## the reaction OH* → H* + O* on Ru(10-15) precovered with 8.9 O per nm², 1.35 nm² cell
rev-vdW-DF2 results
remark: this method missed its lab check on clean surfaces' barriers; the layer rearranges into a higher form than its reference, and a lower one may exist; the barrier may be too high, as the path starts above the reactants' lowest state; the search may have missed a lower arrangement of the layer
E_a from the adsorbed reactant: 1.30 eV
reverse reaction barrier with respect to separately adsorbed products: 0.61 eV